With MACE-MPA-0 (machine-learned potential), we obtain for orthorhombic YMnCo [Imma] (+2% biaxial strain in the (001) plane) a strain energy of 3.220 meV per atom and an average of the two in-plane principal stresses (tension taken as positive) of 1.580 GPa. Calculations on a sheet of Mo2S3Se (-1.5% uniaxial strain along a shortest lattice vector) with Stillinger-Weber (force field) yield a strain energy of 2.002 meV per atom and a uniaxial stress as force per unit width (positive for tension) of -1.486 N/m. With PET-OMAD-S (machine-learned potential), we obtain for monoclinic LuTaO4 [P2/c] (-3% biaxial strain in the (001) plane) a strain energy of 13.87 meV per atom and an average of the two in-plane principal stresses (tension taken as positive) of -6.433 GPa. With PET-MAD-S 1.6+D3(BJ) (machine-learned potential), we obtain for monoclinic TiS3 [P2_1/m] (-0.75% biaxial strain in the (001) plane) a strain energy of 0.952 meV per atom and an average of the two in-plane principal stresses (tension taken as positive) of -1.124 GPa.